When YAu$_{2}$O$_{4}$ [I4$_{1}$/a, #88] is calculated with r2SCAN, the maximum local magnetic moment is 0.44 μ_B and the μ_0M_s is 0.00 T.

When Li$_{6}$BP(PO$_{4}$)$_{2}$ [Imm2, #44] is calculated with r2SCAN+rVV10, the density ρ is 2.35 g cm⁻³, the decomposition energy ΔE$_{d}$ (compound minus competing phases) is 99 meV/atom and the cohesive energy (E$_{coh}$) is 5.02 eV per atom.

We ran r2SCAN+D4 on ScZrTe6 [Pm] and found that its net spin moment is 0.0 Bohr magnetons per atom.

When InSi$_{2}$P [Pmm2, #25] is calculated with r2SCAN+rVV10, the wavenumber of the lowest optical phonon at the Γ point is 57 cm⁻¹, the highest optical phonon frequency for q → 0 including the nonanalytic term is 493 cm⁻¹ and the dielectric factor 1/ε∞ − 1/ε0 in the Fröhlich coupling is 0.0106.

When Cr$_{3}$Tc$_{2}$C$_{4}$ [R3m, #160] is calculated with r2SCAN, the compression modulus is 349 GPa.

When Gd$_{3}$W$_{2}$P$_{3}$N$_{12}$ [Ia$\bar{3}$d, #230] is calculated with HSE06, the theoretical lowest direct bandgap is 1.19 eV.

When NdPt3B [P4mm] is calculated with r2SCAN, the density ρ is 14.98 g cm⁻³, the decomposition energy ΔE$_{d}$ (compound minus competing phases) is -40 meV/atom and the total density of states (TDOS) at E$_{F}$ is 0.12 per eV per atom.

When LiAuGe [P6$_{3}$/mmc, #194] is calculated with PBEsol, the formation enthalpy is -0.4 eV per atom.